Relaxed structures from a DFT study of interstitial Cu at the Ga core of the perfect 60° dislocation in GaAs (F-43m)

They can include metastable forms and reference structures, such as a clean host or a free molecule. Learned potentials proposed many of the starting structures, and made any amorphous part.

The defect in the dipole's cell (As288CuGa288, charge -1), relaxed in r2SCAN:
577
Lattice="18.9511 -19.7375 -0.8986 22.6495 19.7375 0.508 0 0 16.0337" pbc="T T T"
As 24.767 -0.443 -0.209
Ga 26.988 0.467 -0.221
As 23.002 -3.713 0.018
Ga 18.328 -2.88 0.002
Ga 25.307 -2.871 0.028
Ga 23.172 -6.173 0.144
As 16.093 -3.756 0.086
As 20.655 -16.857 0.205
Ga 23.031 -16.021 0.204
As 23.192 -13.554 0.234
As 25.607 -10.267 0.232
Ga 20.921 -9.453 0.221
As 20.865 -6.994 0.164
As 27.958 -6.905 0.212
Ga 16.26 -6.197 0.222
As 30.35 -3.401 0.204
Ga 16.121 -16.036 0.255
As 16.273 -13.583 0.319
Ga 25.555 -12.758 0.252
Ga 18.576 -12.742 0.26
As 18.618 -10.287 0.264
Ga 27.953 -9.424 0.273
Ga 30.303 -5.964 0.28
Ga 14.059 -9.488 0.381
As 14.005 -7.064 0.387
Ga 11.641 -3.021 0.413
As 11.134 -0.646 0.384
As 11.776 -10.299 0.505
Ga 32.927 -2.711 0.471
Ga 9.469 -6.373 0.617
As 33.613 -0.31 0.644
As 7.157 -7.053 0.721
As 9.467 -3.99 0.741
As 40.457 -0.438 0.662
Ga 35.988 0.429 0.656
As 36.465 2.862 0.821
Ga 5.168 -2.857 0.872
Ga 1.217 0.443 1.045
Ga 32.105 3.944 1.006
As 32.119 6.339 1.048
Ga 34.43 7.03 0.952
As 5.71 -0.439 1.071
Ga 8.135 0.332 1.066
As 8.822 2.746 1.138
As 29.858 3.136 1.208
Ga 27.561 7.062 1.233
Ga 29.808 10.275 1.161
Ga 11.356 3.456 1.268
As 11.313 6.009 1.253
Ga 13.649 6.932 1.33
As 13.654 9.455 1.277
As 27.518 9.486 1.253
Ga 16 10.279 1.348
As 16.062 12.766 1.348
Ga 25.331 13.584 1.336
Ga 25.442 3.734 1.426
As 18.403 6.155 1.413
As 25.309 6.182 1.358
Ga 20.711 6.982 1.41
As 20.667 9.445 1.378
Ga 22.974 10.279 1.351
As 23.025 12.737 1.377
Ga 18.424 13.559 1.392
As 25.502 16.038 1.415
As 14.439 -0.543 1.548
As 16.25 2.838 1.47
As 23.202 2.859 1.522
Ga 18.554 3.688 1.503
As 18.627 16.022 1.45
Ga 21.002 16.865 1.459
Ga 30.275 0.765 1.631
Ga 16.667 0.388 1.677
As 21.345 -0.441 1.768
Ga 23.6 0.419 1.767
As 28.178 -0.349 1.856
As 19.51 -3.718 2.029
Ga 21.786 -2.882 1.994
As 26.588 -3.658 2.074
Ga 14.927 -2.93 2.072
Ga 28.922 -2.734 2.122
As 17.204 -16.882 2.247
Ga 19.538 -16.022 2.214
Ga 22.037 -12.733 2.238
As 22.088 -10.268 2.228
Ga 24.418 -9.451 2.226
As 17.412 -7.017 2.226
As 24.38 -6.978 2.164
Ga 19.69 -6.173 2.16
Ga 26.705 -6.131 2.192
As 19.708 -13.564 2.257
Ga 15.167 -12.74 2.337
As 29.116 -10.309 2.296
Ga 17.474 -9.465 2.273
As 31.473 -6.874 2.312
As 15.191 -10.304 2.37
Ga 12.864 -6.269 2.409
Ga 33.852 -6.11 2.447
As 12.745 -3.856 2.396
Ga 10.632 -9.528 2.533
As 34.019 -3.628 2.497
As 10.608 -7.128 2.593
Ga 36.456 -2.859 2.56
Ga 32.486 0.685 2.635
Ga 6.071 -6.21 2.749
As 36.999 -0.434 2.676
Ga 39.37 0.42 2.67
As 6.158 -3.778 2.849
Ga 8.459 -3.096 2.788
Ga 35.432 3.765 2.843
As 35.527 6.193 2.932
As 2.278 -0.415 3.046
As 33.147 3.036 2.957
As 9.05 -0.728 3.091
Ga 4.654 0.438 3.075
As 5.208 2.866 3.105
Ga 7.655 3.625 3.137
Ga 30.985 7.1 3.083
As 30.96 9.506 3.139
Ga 28.739 3.912 3.221
As 7.76 6.117 3.162
As 28.7 6.319 3.236
Ga 10.138 6.899 3.236
As 12.666 2.709 3.311
As 24.111 9.451 3.348
Ga 12.485 10.332 3.261
Ga 26.395 10.294 3.279
As 26.425 12.734 3.323
Ga 13.143 0.237 3.431
Ga 14.986 3.641 3.43
As 14.875 6.129 3.359
As 21.881 6.159 3.421
Ga 17.204 6.971 3.403
Ga 24.164 7 3.369
As 17.176 9.45 3.362
Ga 19.507 10.266 3.381
As 19.569 12.733 3.396
Ga 21.899 13.565 3.391
Ga 24.433 16.89 3.435
As 19.764 2.86 3.535
As 26.575 2.921 3.455
Ga 22.042 3.702 3.515
As 22.097 16.024 3.456
As 17.888 -0.445 3.73
Ga 20.147 0.411 3.732
As 24.79 -0.427 3.821
Ga 27.007 0.51 3.796
As 23.006 -3.707 4.028
Ga 18.328 -2.88 4.011
Ga 25.311 -2.861 4.036
As 16.093 -3.755 4.095
As 20.645 -16.859 4.212
Ga 23.025 -16.023 4.212
As 23.188 -13.556 4.242
As 25.604 -10.27 4.24
Ga 20.921 -9.452 4.229
As 20.866 -6.992 4.173
As 27.952 -6.912 4.219
Ga 16.261 -6.196 4.23
Ga 23.173 -6.169 4.153
As 30.324 -3.42 4.194
Ga 16.115 -16.04 4.261
As 16.27 -13.585 4.326
Ga 25.552 -12.761 4.26
Ga 18.573 -12.743 4.268
As 18.617 -10.287 4.272
Ga 27.95 -9.429 4.282
Ga 30.293 -5.97 4.283
Ga 14.062 -9.485 4.389
As 14.006 -7.062 4.395
Ga 11.643 -3.021 4.422
As 11.137 -0.646 4.393
As 11.78 -10.296 4.513
Ga 32.868 -2.718 4.486
Ga 9.471 -6.373 4.625
As 7.159 -7.054 4.728
As 9.469 -3.989 4.749
As 40.425 -0.434 4.673
As 33.464 -0.296 4.65
Ga 35.881 0.44 4.662
As 36.456 2.861 4.824
Ga 5.172 -2.857 4.879
Ga 32.13 3.948 4.997
Ga 34.434 7.033 4.958
As 5.718 -0.441 5.077
Ga 8.14 0.332 5.073
Ga 1.199 0.443 5.055
As 8.825 2.747 5.146
As 32.126 6.343 5.06
As 29.883 3.142 5.194
Ga 29.811 10.274 5.167
Ga 11.357 3.457 5.276
As 11.313 6.009 5.261
Ga 13.649 6.932 5.338
Ga 27.563 7.066 5.269
As 13.654 9.454 5.286
As 27.52 9.49 5.273
Ga 25.331 13.586 5.342
As 18.402 6.154 5.421
As 25.31 6.187 5.376
Ga 20.71 6.981 5.419
As 20.667 9.443 5.385
Ga 15.999 10.281 5.357
Ga 22.973 10.279 5.359
As 23.027 12.736 5.383
As 16.058 12.771 5.359
Ga 18.421 13.563 5.402
As 25.506 16.038 5.42
As 16.249 2.838 5.479
As 23.211 2.864 5.54
Ga 18.553 3.688 5.512
Ga 25.454 3.74 5.466
As 18.617 16.027 5.464
Ga 20.992 16.866 5.47
As 14.441 -0.542 5.558
Ga 16.669 0.389 5.687
As 21.345 -0.438 5.78
As 28.25 -0.345 5.831
Ga 23.6 0.423 5.782
As 19.511 -3.716 6.037
Ga 21.786 -2.879 6.003
As 26.597 -3.646 6.082
Ga 14.928 -2.929 6.081
Ga 28.944 -2.749 6.134
Ga 30.241 0.926 6.065
Ga 19.531 -16.023 6.223
Ga 22.035 -12.732 6.246
As 22.089 -10.266 6.236
Ga 24.419 -9.448 6.234
As 17.414 -7.014 6.235
As 24.383 -6.973 6.173
Ga 19.691 -6.17 6.169
Ga 26.709 -6.124 6.199
As 17.193 -16.883 6.256
As 19.705 -13.564 6.265
Ga 15.175 -12.732 6.346
As 29.115 -10.31 6.305
Ga 17.477 -9.46 6.281
As 31.467 -6.875 6.318
As 15.195 -10.297 6.378
Ga 12.866 -6.267 6.417
As 12.746 -3.854 6.405
Ga 10.634 -9.526 6.541
Ga 33.844 -6.105 6.457
As 33.995 -3.618 6.507
As 10.61 -7.126 6.601
Ga 36.432 -2.852 6.569
As 36.921 -0.418 6.683
Ga 39.325 0.423 6.677
Ga 32.542 0.728 6.726
Ga 6.072 -6.209 6.757
Ga 8.46 -3.095 6.796
Ga 35.46 3.783 6.85
As 6.159 -3.777 6.858
As 35.536 6.208 6.941
As 2.287 -0.418 7.042
As 33.179 3.076 6.968
As 9.05 -0.728 7.1
Ga 4.66 0.438 7.077
As 5.209 2.866 7.11
Ga 7.655 3.624 7.144
Ga 30.988 7.107 7.09
As 30.962 9.512 7.147
As 7.759 6.117 7.17
Ga 10.137 6.898 7.244
As 12.665 2.709 7.32
Ga 28.818 3.871 7.285
As 28.718 6.29 7.253
Ga 12.483 10.333 7.268
Ga 26.391 10.308 7.287
As 26.423 12.743 7.332
Ga 13.142 0.237 7.439
Ga 14.984 3.641 7.438
As 14.875 6.128 7.367
As 21.879 6.161 7.43
Ga 17.204 6.969 7.41
Ga 24.159 7.008 7.379
As 17.177 9.447 7.368
As 24.109 9.458 7.357
Ga 19.508 10.264 7.388
As 19.572 12.728 7.399
Ga 21.902 13.562 7.396
Ga 24.437 16.887 7.44
As 19.762 2.861 7.544
As 26.623 2.907 7.465
Ga 22.04 3.703 7.523
As 22.102 16.02 7.457
As 17.891 -0.443 7.741
Ga 20.151 0.413 7.743
As 24.821 -0.421 7.818
Ga 27.061 0.482 7.827
As 23.009 -3.704 8.035
Ga 18.331 -2.877 8.02
Ga 25.314 -2.857 8.046
As 16.095 -3.752 8.104
As 20.649 -16.857 8.216
Ga 23.028 -16.022 8.217
As 23.189 -13.555 8.249
As 25.603 -10.27 8.248
Ga 20.923 -9.45 8.238
As 20.868 -6.99 8.181
As 27.949 -6.913 8.228
Ga 16.263 -6.193 8.239
Ga 23.174 -6.166 8.161
As 30.31 -3.429 8.219
Ga 16.119 -16.038 8.276
As 16.272 -13.581 8.337
Ga 25.552 -12.76 8.267
Ga 18.575 -12.741 8.277
As 18.619 -10.285 8.28
Ga 27.949 -9.429 8.289
Ga 30.289 -5.976 8.292
Ga 14.065 -9.48 8.398
As 14.008 -7.058 8.404
Ga 11.642 -3.02 8.431
As 11.136 -0.645 8.402
As 11.783 -10.29 8.522
Ga 32.834 -2.729 8.505
Ga 9.471 -6.372 8.633
As 40.45 -0.439 8.646
As 7.159 -7.051 8.736
As 33.402 -0.294 8.74
Ga 35.861 0.454 8.714
As 9.469 -3.988 8.758
As 36.454 2.872 8.845
Ga 5.172 -2.857 8.887
Ga 1.214 0.443 9.045
Ga 32.121 3.966 8.995
Ga 34.44 7.04 8.968
As 5.716 -0.44 9.084
Ga 8.139 0.332 9.082
As 32.131 6.357 9.067
As 8.823 2.747 9.154
As 29.989 2.934 9.183
Ga 29.811 10.278 9.173
Ga 11.356 3.456 9.284
As 11.313 6.009 9.269
Ga 13.648 6.932 9.347
Ga 27.563 7.079 9.256
As 13.653 9.454 9.294
As 27.518 9.499 9.274
Ga 25.461 3.741 9.447
As 18.4 6.155 9.429
As 25.312 6.189 9.374
Ga 20.708 6.983 9.426
As 20.666 9.444 9.393
Ga 16 10.276 9.362
Ga 22.972 10.28 9.369
As 23.027 12.737 9.393
As 16.062 12.762 9.359
Ga 18.424 13.558 9.404
Ga 25.33 13.588 9.354
As 25.506 16.04 9.43
As 16.246 2.839 9.487
As 23.218 2.864 9.542
Ga 18.55 3.689 9.519
As 18.626 16.021 9.453
Ga 21.001 16.863 9.468
As 14.438 -0.542 9.565
Ga 16.665 0.389 9.693
As 21.363 -0.434 9.787
As 28.329 -0.314 9.838
Ga 23.625 0.424 9.781
As 19.516 -3.712 10.046
Ga 21.793 -2.876 10.011
As 26.594 -3.654 10.089
Ga 14.927 -2.929 10.09
Ga 28.917 -2.71 10.142
Ga 19.543 -16.02 10.23
As 22.089 -10.267 10.245
Ga 24.418 -9.449 10.242
As 17.418 -7.009 10.244
As 24.381 -6.976 10.182
Ga 19.695 -6.166 10.177
Ga 26.705 -6.127 10.209
As 17.21 -16.878 10.263
As 19.71 -13.562 10.274
Ga 22.039 -12.731 10.255
As 29.115 -10.309 10.313
Ga 17.483 -9.455 10.29
As 31.471 -6.875 10.325
Cu 30.263 0.844 10.27
Ga 15.186 -12.72 10.356
As 15.2 -10.288 10.388
Ga 12.865 -6.267 10.426
As 12.746 -3.854 10.415
Ga 10.634 -9.526 10.549
Ga 33.854 -6.121 10.457
As 34.025 -3.64 10.487
As 10.61 -7.126 10.61
Ga 36.465 -2.864 10.565
As 37.032 -0.439 10.642
Ga 39.397 0.423 10.656
Ga 6.071 -6.21 10.766
Ga 8.459 -3.096 10.805
Ga 32.595 0.816 10.822
As 6.157 -3.777 10.867
Ga 35.486 3.81 10.875
As 2.282 -0.414 11.047
As 33.193 3.155 10.986
As 35.547 6.229 10.955
As 9.048 -0.728 11.109
Ga 4.657 0.438 11.084
As 5.208 2.867 11.118
Ga 28.844 3.868 11.141
Ga 30.982 7.112 11.091
Ga 7.654 3.625 11.152
As 7.759 6.117 11.178
As 28.716 6.286 11.225
As 30.96 9.515 11.155
As 12.664 2.709 11.328
Ga 10.138 6.899 11.252
Ga 12.484 10.333 11.278
Ga 26.391 10.304 11.295
As 26.423 12.741 11.342
Ga 13.141 0.237 11.448
As 26.635 2.936 11.449
Ga 14.983 3.641 11.447
As 14.874 6.129 11.376
As 21.879 6.161 11.435
Ga 17.203 6.97 11.419
Ga 24.161 7.002 11.381
As 17.176 9.447 11.377
As 24.11 9.454 11.365
Ga 19.507 10.264 11.396
As 19.571 12.73 11.407
Ga 21.9 13.564 11.405
Ga 24.436 16.891 11.448
As 19.761 2.861 11.548
Ga 22.038 3.703 11.523
As 22.102 16.023 11.464
As 17.887 -0.444 11.743
Ga 20.146 0.413 11.741
Ga 27.036 0.511 11.699
As 24.819 -0.422 11.849
As 23.014 -3.701 12.046
Ga 18.329 -2.879 12.027
As 16.094 -3.754 12.112
Ga 25.322 -2.858 12.05
As 20.654 -16.856 12.227
Ga 23.031 -16.021 12.227
Ga 20.926 -9.448 12.247
As 20.87 -6.988 12.19
As 27.958 -6.905 12.235
Ga 16.261 -6.195 12.248
Ga 23.177 -6.164 12.17
As 30.339 -3.403 12.21
Ga 16.142 -16.027 12.288
As 16.282 -13.575 12.345
As 23.192 -13.554 12.258
Ga 25.555 -12.758 12.276
Ga 18.583 -12.736 12.287
As 18.623 -10.281 12.29
As 25.607 -10.267 12.257
Ga 27.953 -9.424 12.298
Ga 30.301 -5.961 12.298
Ga 14.062 -9.483 12.408
As 14.006 -7.06 12.413
Ga 11.641 -3.021 12.44
As 11.134 -0.646 12.412
As 11.779 -10.292 12.532
Ga 32.909 -2.741 12.487
Ga 9.469 -6.373 12.642
As 33.723 -0.349 12.624
Ga 30.499 0.725 12.638
As 7.157 -7.054 12.746
As 40.456 -0.435 12.663
Ga 36.072 0.448 12.678
As 9.467 -3.99 12.767
Ga 5.17 -2.856 12.896
As 36.488 2.882 12.853
Ga 32.102 3.983 13.013
Ga 34.433 7.038 12.981
As 5.712 -0.439 13.093
Ga 8.136 0.332 13.09
Ga 1.218 0.443 13.058
As 32.115 6.369 13.081
As 8.822 2.746 13.163
As 29.885 3.08 13.19
Ga 27.566 7.055 13.248
Ga 29.808 10.274 13.183
Ga 11.355 3.456 13.293
As 11.313 6.009 13.278
As 13.653 9.455 13.303
As 27.52 9.481 13.277
Ga 25.459 3.732 13.442
As 18.401 6.155 13.438
As 25.311 6.181 13.381
Ga 13.648 6.932 13.356
Ga 20.709 6.982 13.434
As 20.666 9.445 13.402
Ga 16 10.276 13.372
Ga 22.972 10.28 13.376
As 23.025 12.738 13.401
As 16.063 12.762 13.37
Ga 18.424 13.556 13.413
Ga 25.33 13.589 13.362
As 25.503 16.042 13.439
As 16.247 2.838 13.495
As 23.211 2.866 13.543
Ga 18.551 3.688 13.526
As 18.633 16.02 13.464
Ga 21.007 16.866 13.478
As 14.439 -0.543 13.574
Ga 16.667 0.388 13.701
As 21.338 -0.441 13.788
Ga 23.587 0.426 13.783
As 28.325 -0.338 13.88
Ga 21.786 -2.881 14.018
As 19.51 -3.717 14.053
As 26.605 -3.643 14.102
Ga 14.926 -2.93 14.098
Ga 19.549 -16.019 14.242
As 24.388 -6.97 14.19
Ga 19.69 -6.172 14.186
Ga 26.716 -6.122 14.216
Ga 28.957 -2.76 14.162
As 17.219 -16.878 14.277
As 19.714 -13.56 14.284
Ga 22.042 -12.729 14.264
As 22.093 -10.264 14.253
As 29.117 -10.307 14.321
Ga 17.476 -9.463 14.299
Ga 24.423 -9.445 14.251
As 17.413 -7.016 14.252
As 31.472 -6.867 14.335
Ga 15.172 -12.738 14.364
As 15.192 -10.302 14.396
Ga 12.864 -6.269 14.435
As 12.745 -3.855 14.423
Ga 33.855 -6.115 14.468
As 34.035 -3.634 14.507
Ga 10.629 -9.528 14.56
As 10.607 -7.128 14.619
Ga 36.475 -2.861 14.576
Ga 32.788 0.683 14.601
As 37.062 -0.442 14.689
Ga 39.413 0.421 14.689
Ga 6.07 -6.211 14.774
Ga 8.457 -3.096 14.813
As 6.155 -3.778 14.876
Ga 35.443 3.77 14.876
As 33.139 3.071 14.975
As 35.53 6.197 14.96
As 9.046 -0.728 15.118
As 2.28 -0.414 15.063
Ga 4.655 0.438 15.096
As 5.209 2.867 15.128
Ga 30.974 7.107 15.111
Ga 30.371 0.371 15.184
Ga 7.655 3.625 15.161
Ga 28.765 3.862 15.233
As 7.76 6.118 15.187
As 28.703 6.282 15.239
As 30.955 9.511 15.167
As 12.665 2.709 15.337
Ga 10.138 6.9 15.261
Ga 12.484 10.336 15.286
Ga 26.394 10.298 15.297
As 26.423 12.737 15.347
As 14.875 6.128 15.384
As 21.879 6.161 15.444
Ga 17.205 6.97 15.428
Ga 24.162 7.001 15.389
As 17.177 9.447 15.387
As 24.11 9.453 15.372
Ga 19.508 10.265 15.406
As 19.57 12.731 15.418
Ga 21.9 13.565 15.415
Ga 13.142 0.237 15.456
As 26.585 2.893 15.464
Ga 14.985 3.641 15.455
Ga 22.039 3.703 15.531
As 22.1 16.024 15.477
Ga 24.435 16.891 15.459
As 19.762 2.86 15.556
As 17.887 -0.445 15.755
Ga 20.146 0.412 15.754
